At the r2SCAN+rVV10 level, Ni2OF2 (No. 164) shows a volume of 10 Å³ per atom.